Calculated properties

bare Mo(110) surface against a GaN(0001) surface with mixed OH/H2O termination, three OH for every H2O on the top Ga atoms, initial uptake of Mo(CO)6 with no inhibitor, precursor at 10 Pa by transition-state theory on rev-vdW-DF2//r2SCAN+rVV10 (no better than guessing on published processes) (remark: this method missed its lab check on sticking probabilities; first steps on ideal surfaces, not a film's selectivity; the slab has a lower form; this approach missed its lab check on selectivity; uptake on Mo(110) may be too high) -> log10 of the uptake rate ratio of Mo(110) to GaN at 150 °C 18.3, log10 of the uptake rate ratio of Mo(110) to GaN at 250 °C 15.5, log10 of the uptake rate ratio of Mo(110) to GaN at 350 °C 13.6